Simulation summary

bare Ge(100), with buckled dimers (p(2×2)), C atom (in CH3Al; bonded to 3 H and Al) of the adsorbed product of the step AlMe2* → AlMe* + Me* (earlier: AlMe3 monomer dissociates at its bond to Me), coverage 0.78 per nm²
functional: PBEsol ΔSCF on r2SCAN+rVV10 geometries
remark: not checked against measurements; the product may have lower forms
shift in C 1s binding energy from that of C bonded to 3 H and Al in gaseous trimethylaluminum (TMA): -1.29 eV